Computed values

| crystal | space group | system | functional | remark | result |
|---|---|---|---|---|---|
| antifluorite Mg₂Si | - | Pt_Mg, substituted fraction x = 1/16 | PBEsol | doubtful | substitution energy -0.1 eV |
| ordered Sn₀.₂Si₀.₈ | Imma | V_Si× (site 4 of 4), supercell of 50 atoms, under silicon-rich conditions | mBEEF | doubtful: it includes the strain energy of another functional's geometry | defect formation energy 2.5 eV |
| Ba₃Sr₂Sb₃ | P6₃/mcm | Y_Sr, substituted fraction x = 1/12 | r²SCAN+SOC | - | density of states within about 0.4 eV of the Fermi level 0.448 states/eV per atom |
| Na₃LiH₄Se₄ | P2 | - | PBEsol | - | elastic Debye temperature 139.0 K |
| HfZrCoAs | P21/m | (001) surface, 14.0 Å film | HSE06 | - | work function 2.5 eV |
| V₃Ru | Fm3̄m | (110) surface plane, slab thickness = 10.4 Å | HSE06 | - | density of states within about 0.2 eV of the Fermi level 0.657 states/eV per atom |
| CoNi₃Cu₄ | R3m | - | EAM (force field) | - | elastic constant C44 59.23 GPa; Poisson's ratio (Hill average) 0.289; longitudinal speed of sound in a polycrystal 5.117 km/s; transverse speed of sound in a polycrystal 2.789 km/s; elastic Debye temperature 411.9 K |
| Pt5Ag6 | C2/m | - | PBEsol | - | lowest optical phonon at the zone centre (negative if imaginary) 51.07 cm⁻¹ |
| delta-Pd2Al3 | P-3m1 | Cu substituting for Al (11-fold site), 16.7% Cu | HSE06 | - | density of states within about 0.4 eV of the Fermi level 0.286 states/eV per atom |
| Ca₂Rh₆B | Fm3̄m | (111) surface plane, slab thickness = 9.3 Å | LDA | - | density of states within about 0.2 eV of the Fermi level 0.758 states/eV per atom |
| Pt₂Ni₃ | I4/mmm | (110) surface plane, slab thickness = 3.8 Å | HSEsol | doubtful: the cells may be in different spin or electronic states, so their differences needn't come from the stated change | density of states within about 0.2 eV of the Fermi level 0.318 states/eV per atom; spin polarisation near the Fermi level -34.43 %; largest spin moment on one atom 1.291 μB |
| ScTeI | P3m1 | 2D sheet, 4 monolayers | r²SCAN+D3(BJ) | - | cleavage energy 0.4 J/m2 |
| Ca₄Mg | P4̄2₁c | (001) surface plane, slab thickness = 15.4 Å | MEAM (force field) | - | surface energy 0.5 J/m2 |
| AsSe₂ | C2/m | - | r²SCAN+D3(BJ) | - | energy of formation -0.1 eV/atom |
| Ag4Al3 | C2/m | (001) surface, 13.0 Å film | r2SCAN | - | surface energy 0.9 J/m2 |
| SrPt₂Zn₄ | P4₂/mnm | - | r2SCAN | - | density of states within about 0.4 eV of the Fermi level 0.276 states/eV per atom |